Computed values

RhMoW (space group #107) by r²SCAN -> states at Fermi level with spin-orbit coupling 0.39 per eV per atom
GaV2Ta (space group #123) by r²SCAN -> states at Fermi level with spin-orbit coupling 0.32 per eV per atom
GaCuPt2 (space group #123) by r²SCAN -> states at Fermi level with spin-orbit coupling 0.21 per eV per atom
Li2Mg2PdPtSn2 (space group P-4m2) by r²SCAN -> states at Fermi level with spin-orbit coupling 0.27 per eV per atom
Sr2MgPt2Al (space group Ibam) by r²SCAN -> states at Fermi level with spin-orbit coupling 0.45 per eV per atom
PuY3Ce2S6 (space group #12) by r²SCAN -> states at Fermi level with spin-orbit coupling 0.60 per eV per atom
Pt2Fe3 (space group #43) by r²SCAN -> states at Fermi level with spin-orbit coupling 0.51 per eV per atom, cohesive energy with spin-orbit coupling 4.99 eV/atom
PtSc2Y (space group #63) by r²SCAN -> states at Fermi level with spin-orbit coupling 1.30 per eV per atom, cohesive energy with spin-orbit coupling 5.06 eV/atom
Na2FeIrO6 (space group Cm) by r²SCAN+U -> states at Fermi level with spin-orbit coupling 0.36 per eV per atom
IrLaI (space group #164) by r²SCAN+rVV10 -> states at Fermi level with spin-orbit coupling 0.25 per eV per atom
RuTi3Te6 (space group #148) by r²SCAN -> states at Fermi level with spin-orbit coupling 0.37 per eV per atom
Mo14NbHf (space group #65) by r²SCAN -> states at Fermi level with spin-orbit coupling 0.50 per eV per atom